Simulation summary

compound & system & theory & remark & result \\
\hline
amorphous InGaZnO4 (cooled at 3 K/ps) & O atom (bonded to 1 Ga and 3 Zn; 2.87 Å from the defect) at an O vacancy (charge 0; the missing O was bonded to 1 Ga and 3 Zn; nearest metals Ga at 1.6 Å, Zn at 1.8 Å, Zn at 1.8 Å, Zn at 3.1 Å and Ga at 3.4 Å) & DFT (r2SCAN) & not checked against measurements; a learned potential made the glass; with the core hole its sign may differ & initial-state ΔBE(O 1s) vs. the O mean in the defect-free film 0.04 eV; initial-state chemical shift of the O 1s XPS binding energy from the same atom's defect-free value -0.09 eV \\
α-cristobalite SiO2(101) with 4.9 single silanols per nm² & band of the bend of OH bonded to Si (mixed with the motion of the slab's own bonds; one mode per cell) at the reacting site before the step O-MoCl4* + H2O → O-MoCl3(OH)* + HCl (earlier: MoCl5 binds at O-H and loses Cl as HCl), 1.6 nm² cell & DFT (PBEsol) & such values missed their lab check in r2SCAN+rVV10 & harmonic vibrational frequency 983 cm⁻¹ \\
a-HfO$_{2}$ slab with 6.7 surface OH per nm² & reaction OH* + benzotriazole → C6H4N3* + H2O, supercell area 1.19 nm², p$_{gas}$ = 10 Pa & transition-state theory on optB88-vdW//r2SCAN+rVV10 & r2SCAN+rVV10 missed its lab check on sticking probabilities; a lower path may exist; one patch of a glass that a learned potential made; other bonds change too & Arrhenius activation energy E$_{a}$ with the adsorbed state as initial state, T = 250 °C 0.34 eV; log10 of the rate constant from the adsorbed state in s⁻¹ at 250 °C 10.1; log10 of the forward rate per site in s⁻¹ at 250 °C, ignoring the reverse reaction 4.3 \\
bare C54-TiSi2(001) & surface Si atom (bonded to 2 Si and 3 Ti, and to O of the adsorbate; 0.1 Å above the adsorbate-free surface's top heavy atom) beside adsorbed atomic O, coverage 0.64 per nm² & PBEsol ΔSCF on r2SCAN+rVV10 geometries & its lab check passed, but had no case like this; the thin slab distorts; the surface is metastable, as it has a lower form & binding energy E$_{b}$ of the silicon 2p3/2 level with respect to the Fermi energy after calibration to one experimental line 99.90 eV; Si 2p3/2 core-level shift with respect to the substrate line 0.74 eV \\